{"formula": "ferroelectric LiNbO3", "case": "ruthenium replacing lithium (Ru(Li)), μ_i = μ_i(pure element) for every species", "xc": "r²SCAN with HSE06 band edges", "remark": "not checked against measurements", "formation energy (E_F = E_g/2) [eV]": 2.48, "thermodynamically stable charge state at E_F = E_VBM + E_g/2 [e]": 3}
{"formula": "zinc blende Ge0.5Si0.5", "sg": "F-43m, cubic", "case": "phosphorus replacing silicon (P(Si)), μ_i = μ_i(pure element) for every species", "xc": "rev-vdW-DF2 with HSE06 band edges", "remark": "not checked against measurements", "formation energy (E_F = E_g/2) [eV]": 0.28, "thermodynamically stable charge state at E_F = E_VBM + E_g/2 [e]": 1}
{"formula": "HfZrO4", "sg": "Cmmm", "case": "Bi on Hf's site, with the pure elements as reservoirs", "xc": "HSE06", "remark": "a hybrid suits this metal reservoir poorly; not checked against measurements", "formation energy (E_F = E_g/2) [eV]": 8.12, "thermodynamically stable charge state at E_F = E_VBM + E_g/2 [e]": -1, "defect formation energy ΔH_D,q (q = +1, E_F = E_V) [eV]": 6.72, "defect formation energy ΔH_D,q (q = -1, E_F = E_V) [eV]": 10.78}
{"formula": "cubic Sc2O3", "case": "carbon replacing scandium (C(Sc)), Wyckoff 24d, CN = 6 (O), d_avg = 2.12 Å, μ_i = μ_i(elemental phase)", "xc": "r²SCAN with HSE06 band edges", "remark": "not checked against measurements", "formation energy (E_F = E_g/2) [eV]": 9.05, "thermodynamically stable charge state at E_F = E_VBM + E_g/2 [e]": 1}